Compound & Space group & System & Theory & Result \\
\hline
TaTiB2 & P-1 & ISPIN = 1 & r2SCAN & computed band gap 0.00 eV \\
SnCrKS4 & P2/m & - & r2SCAN & holes' distance to the next band at their edge 0.18 eV; electrons' least distance to the next band, among the states near their edge 1.04 eV; holes' least distance to the next band, among the states near their edge 0.05 eV \\
WNb3S8 & R3m & - & optB86b-vdW & volume 18.9 Å³/atom \\
NaPd3H & Pm-3m & - & PBE & net magnetic moment 0.00 μB/atom \\
Hg3As4O12 & P-31m & - & r2SCAN & hole mass in the heaviest direction 2.02 mₑ; holes' distance to the next band at their edge 0.45 eV; electrons' least distance to the next band, among the states near their edge 2.00 eV; holes' least distance to the next band, among the states near their edge 0.35 eV; distance from the electrons' edge to the other spin's 0.00 eV; distance from the holes' edge to the other spin's 0.00 eV \\
ordered W0.5Mo0.5O3 & P2_1 & - & r²SCAN+rVV10 & volume 12.7 Å³/atom \\
HgThSbP & P3m1 & - & HSE06 & electronic permittivity 15.79; lowest optical vibration at Γ 42 cm⁻¹; highest vibration at Γ, with the longitudinal shift 305 cm⁻¹ \\
CdLi2Se2 & R3m & - & r²SCAN+rVV10 & difference 1/ε∞ − 1/ε0 behind the cooling 0.0820 \\
NiCa2LiN2 & Pmmm & - & r²SCAN+rVV10, from the Fermi surface & mean plasma frequency 3.33 eV \\
AgNO3·H2O & C2 & - & r²SCAN+D4 & density-of-states mass of the electrons 2.13 mₑ; electrons' least distance to the next band, among the states near their edge 0.83 eV; electron mass in the lightest direction 0.82 mₑ; electrons' distance to the next band at their edge 0.88 eV; density-of-states mass of the holes 7.15 mₑ; holes' least distance to the next band, among the states near their edge 0.04 eV \\
IrAsS & Pmn2_1 & - & r²SCAN+rVV10 & net magnetic moment 0.00 μB/atom \\
NaLi3(SO4)2 & P-3 & - & r2SCAN & net magnetic moment 0.00 μB/atom \\
CsAgTe & P4/nmm & - & HSE06 & computed band gap 1.80 eV \\
Sn8Cu5Mg5Sc3 & R3m & - & r2SCAN & share of sunlight that a flat surface absorbs 45 %; plasmonic quality −ε1/ε2 at 555 nm 0.00; reflectance at 555 nm 49 %; transmittance of daylight through a film 10 nm thick 26 %; contrast of the reflectance between polarisations at 555 nm 7 points; ratio of the second-greatest to the greatest of the three principal plasma energies 1 \\
GaCaSi & P-6m2 & - & r²SCAN+rVV10 & density 3.58 g/cm³; cohesive energy 3.89 eV/atom; states at Fermi level 0.35 per eV per atom \\
ordered K0.5Na0.5BiS2 & C2/m & - & r2SCAN & density 4.91 g/cm³; cohesive energy 3.18 eV/atom \\